r2SCAN+U+rVV10 run on monoclinic VNbCl₆ (P2/m) finished: largest site-resolved magnetic moment = 2.11 μB, spontaneous magnetization = 0.00 T, magnetic energy difference ΔE = E_other − E_FM (lowest-energy other order) = -3 meV per magnetic atom
r2SCAN+U run on monoclinic Ti₃FeNaO₈ (Cm) finished: formation energy = -2.86 eV atom⁻¹
DFT-r2SCAN run on rhombohedral Ir₇Dy₃B₂ (R-3m) finished: density = 16.45 g cm⁻³, E_hull (compound itself excluded from the hull) = 31 meV per atom, electronic density of states at the Fermi level N(E_F) = 0.84 per eV per atom
r2SCAN+rVV10 run on tetragonal CdCaTe₂ (I-42d) finished: compression modulus = 33 GPa